Simulation summary

When a H–H defect pair (H_i–H_i) in monoclinic hafnium(IV) oxide (charge -1, spin 1/2, about Ci symmetry, nucleus: Hf with 7 O at 2.04 to 2.25 Å, 4.39 Å from the atom with the most spin, mean of 2 alike) is calculated with HSE06 (remark: hardly checked against measurements for such a metal; this charge is never the stable one; the orbital term is left out, and may be large; the isotropic part lacks core polarization), the principal ¹⁷⁷Hf hyperfine value (smallest in size) is 16.2 MHz, the principal ¹⁷⁷Hf hyperfine value (middle in size) is 16.4 MHz and the principal ¹⁷⁷Hf hyperfine value (largest in size) is 17.5 MHz.